First-principles data

Crystal & Space group & Method & Remark & Heat of formation [eV per atom] \\
\hline
tetragonal K$_4$Li$_3$AgSe$_4$ & I$\bar{4}$2m & PBEsol & - & -1.08 \\
Cu2HgGeS2Te2 & Fmm2 & HSE06 & doubtful: it includes the strain energy of another functional's geometry & -0.26 \\
cubic LaIrGe & P2$_1$3 & vdW-DF2 & doubtful: it includes the strain energy of another functional's geometry & -0.75 \\
monoclinic AlInGa3P5 & #8 & r2SCAN & - & -0.52 \\
SrAgCrTe3 & P21/m & r2SCAN+rVV10 & doubtful: it includes the strain energy of another functional's geometry & -0.84 \\
hexagonal Zr$_3$Pt$_2$PdZn$_3$ & P$\bar{6}$2m & r2SCAN+SOC & doubtful: it includes the strain energy of another functional's geometry & -0.83 \\
triclinic Sr$_2$CuAu$_3$Sn$_4$ & P1 & r2SCAN & - & -0.53 \\
monoclinic Zn$_4$SbP$_3$I$_4$ & Cm & r2SCAN+D3(BJ) & doubtful: it includes the strain energy of another functional's geometry & -0.51 \\
trigonal TlNiGaF$_6$ & P312 & r2SCAN & - & -2.49 \\
orthorhombic V$_3$CrMn & Cmcm & r2SCAN-L & doubtful: it includes the strain energy of another functional's geometry & -0.16 \\
orthorhombic Li$_8$O$_2$Br$_3$Cl & Amm2 & HSE06 & - & -1.83 \\
monoclinic GaSi$_3$C$_3$N & Pm & LDA & - & -0.42 \\